First-principles data

| Formula | System | Method | Remark | min. Ir-Ir bond distance [Å] | Longest Ir-Ir bond distance [Å] | r(Ir_surf–P_ads) [Å] |
|---|---|---|---|---|---|---|
| Ir(111) slab with a p(2×2) array of O adatoms in threefold fcc positions (¼ monolayer) | surface Ir atom (bonded to 9 Ir, and to P of the adsorbate; 1.1 Å below the adsorbate-free surface's top heavy atom) beside reacted PCl3 (split into Cl2P (on Ir and O) and Cl (on Ir)), coverage 0.98 per nm² | r2SCAN+rVV10 | other products may be lower | 2.69 | 2.79 | 2.23 |